* rhombohedral lanthanum gallate (#167), uniaxial [0001] strain of +1.5%, laterally clamped: r2SCAN+D4 (remark: doubtful) direction-averaged hole mass m_h (harmonic mean) 1.644 mₑ
* Al3P2As (#156): SCAN direction-averaged hole mass m_h (harmonic mean) 0.335 mₑ
* GeAl2O4 (Fd-3m): PBE (remark: doubtful) direction-averaged hole mass m_h (harmonic mean) 1.200 mₑ
* GeSb2SeTe3, sheet, -1% uniaxial strain along a shortest lattice vector: PBE (remark: doubtful) direction-averaged hole mass m_h (harmonic mean) 0.942 mₑ
* alpha-gallium arsenate, biaxially strained by +1.5% in the (11-20) plane: LDA (remark: doubtful) direction-averaged hole mass m_h (harmonic mean) 3.430 mₑ
* TlMoCs2F6 (#225): PBE (remark: doubtful) direction-averaged hole mass m_h (harmonic mean) 8.637 mₑ
* Al6Sb5As (#6): RPBE direction-averaged hole mass m_h (harmonic mean) 0.192 mₑ
* ordered Sc0.25Ga0.25Al0.5N (#156), (0001) plane strained biaxially by -1.5%, remaining dimensions unchanged: PBEsol direction-averaged hole mass m_h (harmonic mean) 0.798 mₑ, E(ε) − E(0) 7.474 meV/atom, mean biaxial stress (tension positive) -6.884 GPa
* ordered In0.5Al0.5N (#31): RPBE+D3 direction-averaged hole mass m_h (harmonic mean) 0.437 mₑ
* scandium tantalate (ScTaO4) (#115): LDA (VWN) direction-averaged hole mass m_h (harmonic mean) 1.199 mₑ
* titanium orthosilicate (TiSiO4) (#51): r2SCAN (remark: doubtful) direction-averaged hole mass m_h (harmonic mean) 1.338 mₑ
* Mn4Li12SO11 (#38): r2SCAN (remark: not the ground state; doubtful) direction-averaged hole mass m_h (harmonic mean) 1.692 mₑ
* SnHfSrBaO6 (#47), uniaxial [010] strain of -0.8%: PBE (remark: doubtful) direction-averaged hole mass m_h (harmonic mean) 1.195 mₑ
* BaHg2Si2S7 (Pc): PBEsol direction-averaged hole mass m_h (harmonic mean) 1.790 mₑ
* Ti2N2O (#36), biaxially strained by +0.75% in the (010) plane: PBEsol (remark: doubtful) direction-averaged hole mass m_h (harmonic mean) 1.719 mₑ
* ordered W0.5Mo0.5O3 (#11): PBE direction-averaged hole mass m_h (harmonic mean) 1.739 mₑ